According to harmonic transition-state theory on RPBE//rev-vdW-DF2, CO$_2$(a) → CO(a) + O(a) on the Ir(111) surface with a preadsorbed oxygen density of 5.8 atoms/nm² (1.03 nm² cell) (remark: the barrier may be too high, as the path starts above the reactants' lowest state) has a log10 of the reverse rate constant in s⁻¹ at 300 °C, per site at unit coverages of 3.0 and a decadic logarithm of the reactive sticking coefficient at 300 °C in the absence of blocking by the layer of -16.3.
At the GGA-PBEsol level, chemical (antisite) disorder in cubic AlOs in Pm$\bar{3}$m, No. 221 (long-range order parameter 0.75, where 1 is ordered and 0 random) shows an rms displacement u$_{rms}$ of atoms from their lattice sites of 0.13 Å and a largest principal strain against the perfect crystal at equal volume (in any cell, uncertain by up to 2 points) of 0.7 %.
According to r²SCAN, oxygen vacancy in amorphous In$_2$O$_3$ (180-atom sample no. 3) (remark: a learned potential made the glass; not checked against measurements) has a mean energy over all O sites relative to the most stable form found, charge +2, each only locally relaxed of 1.27 eV and a standard deviation of the energy among all O sites at charge state +2 after local relaxation only of 0.53 eV.
According to r2SCAN+rVV10//rev-vdW-DF2, SiHN(CH$_3$)$_2$(a) → SiN(CH$_3$)$_2$(a) + H(a) on the Si-terminated (10$\bar{1}$2) face of NbSi$_2$ (remark: not checked against measurements) has a ΔE$_{rxn}$ (species adsorbed separately) of -0.30 eV.